compound	space group	functional	result
C16H20N2OS	P-1	r2SCAN+rVV10	distance to the next valence band 0.29 eV
PdCa2O3	Immm	r2SCAN shifted to the HSE06 gap	refractive index at 589 nm (along a) 2.13; refractive index at 589 nm (along b) 2.33; refractive index at 589 nm (along c) 2.32
AlCo6Sc12	Im-3	r2SCAN	nearest neighbours (Co–Co) 2.15 Å; nearest neighbours (Sc–Co) 2.48 Å; nearest neighbours (Sc–Al) 3.16 Å
SnNa2Se3	C2/m	r2SCAN+rVV10	calculated least direct gap with spin-orbit coupling 1.27 eV